MgRuPBi (R3m); DFT (r2SCAN); electronic DOS in a window of about ±0.2 eV centered on the Fermi energy 0.557 states/eV per atom; avg. Fermi velocity v$_{F}$ 5.109 10⁵ m/s